DFT results

We ran PBEsol on a Ba substitutional on K in Bi2KNbO6 (No. 15) (site fraction 1/4) and found that its cell parameter a is 10.63 Å, its lattice parameter b is 10.02 Å, its unit cell dimension c is 6.326 Å, its ⟨d⟩ from the doped site to its 6 NNs is 2.685 Å and its atomic volume change ΔΩ/Ω0 is -0.120 %.
When Mg2Rh (No. 189) is calculated with PBEsol, the C33 is 118.7 GPa, the C44 is 32.90 GPa, the VRH Poisson's ratio is 0.314, the longitudinal sound velocity vl (polycrystalline) is 5.174 km/s, the S-wave velocity of the polycrystalline material is 2.695 km/s and the Debye temperature from elastic wave velocities is 351.7 K.
When a neutral As interstitial in As4LaY3 (No. 65) (48 atoms per supercell) is calculated with HSE06, the density of states N(E) averaged over approximately EF ± 0.4 eV is 0.097 states/eV per atom.
We ran r2SCAN+SOC on a Sc substitutional on Ti (site 3 of 3) in Al2C2CrTi3 (No. 156) (site fraction 1/12) and found that its density of states N(E) averaged over approximately EF ± 0.4 eV is 0.474 states/eV per atom.
When the Cr4Mo(1 0 0) surface (No. 87) (t_film = 16.1 Å) is calculated with HSE06 (remark: doubtful: it includes the strain energy of another functional's geometry), the surface formation energy is 3.7 J m-2.
We ran TM on Co3Ir5Ru4 (No. 5) and found that its density of states N(E) averaged over approximately EF ± 0.4 eV is 1.095 states/eV per atom, its spin polarization near EF is -7.83 % and its maximum local spin moment is 1.148 μ_B.
When B2 HfRu is calculated with PBEsol, the calculated bandgap energy is 0.0 eV.
We ran r2SCAN+rVV10 on the MgO3V(0 1 0) surface (No. 63) (t_film = 15.2 Å) and found that its electron affinity is 3.7 eV.
We ran HISS on the AlSb(0 1 0) surface (No. 8) (t_film = 9.6 Å) (remark: doubtful: it includes the strain energy of another functional's geometry) and found that its surface formation energy is 0.1 J m-2.
When the CoInIrSc(1 1 0) surface (No. 216) (t_film = 6.7 Å) is calculated with PBEsol, the density of states N(E) averaged over approximately EF ± 0.2 eV is 0.743 states/eV per atom.
We ran r2SCAN on a slab cut parallel to the (110) plane of EuIn4 (approx. thickness 9 Å, Tl instead of the outermost In) and found that its work function φ is 3.5 eV.
When the rutile F2Mg(0 0 1) surface (No. 136) (t_film = 13.8 Å) is calculated with LDA, the surface formation energy is 1.4 J m-2.
When the (110) surface of Ra2TlTaO6 (Fm-3m) (6.0 Å film) is calculated with PET-MAD-S 1.6 (machine-learned potential), the surface formation energy is 1.1 J m-2.
When Ru substituting for Mg in MgC2 (P42/mnm) (25% Ru) is calculated with PBEsol (remark: doubtful), the net spin magnetisation per cell is 0.369 μ_B and the maximum local spin moment is 0.250 μ_B.
When Nb3Ni2Si4Ta (No. 8) is calculated with PBEsol, the E_f is -0.8 eV per atom.
When Ge substituting for Ga (site 2 of 8) in Ga8Se5S3 (P3m1) (1 in 24) is calculated with rVV10 (remark: doubtful), the net spin magnetisation per cell is 0.250 μ_B and the maximum local spin moment is 0.036 μ_B.
When Er substituting for Nb in NbO (Pm-3m) (1 in 12) is calculated with PBEsol (remark: doubtful), the density of states N(E) averaged over approximately EF ± 0.4 eV is 0.575 states/eV per atom and the spin polarization near EF is -42.64 %.
When Co6HfSi6Zr2 (No. 139) is calculated with r2SCAN-L, the density of states N(E) averaged over approximately EF ± 0.4 eV is 0.548 states/eV per atom.
When the (001) surface of CrRu3 (Pmmn) (9.2 Å film) is calculated with optB88-vdW (remark: doubtful: it includes the strain energy of another functional's geometry), the surface formation energy is 2.8 J m-2.
We ran HSE06 on an In substitutional on Ta in Pd2Ta (No. 71) (site fraction 1/9) (remark: doubtful: it includes the strain energy of another functional's geometry) and found that its substitution energy is 0.2 eV.
When a neutral Ge-site vacancy in CrCuGeS4 (No. 12) (28-atom host supercell, chemical potentials taken from the elemental phases) is calculated with SCAN+rVV10 (remark: doubtful: it includes the strain energy of another functional's geometry), the energy of formation is 3.7 eV.
We ran r2SCAN on Ag substituting for Mg in CaMgGa2 (P4/mmm) (1 in 8) and found that its density of states N(E) averaged over approximately EF ± 0.4 eV is 0.301 states/eV per atom.
We ran PET-MAD-S 1.6 (machine-learned potential) on a neutral Ir-site vacancy in As2IrLa (No. 166) (32-atom host supercell, chemical potentials taken from the elemental phases) and found that its energy of formation is 2.3 eV.
When the Hf4MoPd(1 0 1) surface (No. 123) (t_film = 9.4 Å) is calculated with LDA (remark: doubtful: it includes the strain energy of another functional's geometry), the surface formation energy is 2.4 J m-2.
We ran WC on In substituting for Sc (site 1 of 3) in Sc5Ti3N8 (R-3m) (20% In) and found that its density of states N(E) averaged over approximately EF ± 0.4 eV is 0.278 states/eV per atom.
We ran HSE06 on a slab cut parallel to the (100) plane of Ni3Sr2 (approx. thickness 8 Å, Ba instead of the outermost Sr) and found that its spin polarization near EF is -14.41 % and its maximum local spin moment is 0.736 μ_B.
We ran TASK on a Si substitutional on Tl in Cs2F6NaTl (No. 225) (site fraction 1/4) and found that its maximum local spin moment is 0.168 μ_B.
When the Al7Co2Fe2(1 0 0) surface (No. 12) (t_film = 8.9 Å) is calculated with PBEsol, the calculated bandgap energy is 0.0 eV.
We ran r2SCAN on a slab cut parallel to the (0001) plane of AgIn2Ni2 (~10 Å thick, indexed on the ordered crystal's axes, outermost In replaced by Pd) and found that its work function φ is 4.1 eV.
When a neutral La antisite on the Y site in La2NiY (No. 62) (32 atoms per supercell) is calculated with PBEsol, the average outward relaxation of the first-neighbor shell around the defect is 0.011 Å and the maximum host-atom displacement Δr_max is 0.053 Å.
We ran HSE06 on the Ge3LaRu(1 0 0) surface (No. 107) (t_film = 4.4 Å) (remark: doubtful: it includes the strain energy of another functional's geometry) and found that its surface formation energy is 1.3 J m-2.
We ran PBEsol on the PdSc(0 1 0) surface (No. 63) (t_film = 9.8 Å) and found that its work function φ is 3.5 eV.